Computed values

Task: estimate the BLYP result for Bi2Ba (P21/m, No. 11).
Answer: DOS within ~0.2 eV of EF 0.220 states/eV per atom

Task: estimate the SevenNet-0 (machine-learned potential) result for CaCu2Sn2 (P4/nmm).
Answer: ΔEf -0.31 eV per atom

Q: What does PBEsol+DMFT give for CoCsS2 (Immm, No. 71) ((100) plane strained biaxially by -2.25%)?
A: The largest screened d-shell local moment in the paramagnetic phase is 0.665 μ_B, the largest equal-time local magnetic moment of any d shell is 1.660 μ_B and the quasi-particle mass in units of the bare band mass is 1.654.

Q: What does DFT-r2SCAN give for NiPt2Pd3Fe2 (Amm2, No. 38)?
A: The atomic volume is 13.9 A^3/atom.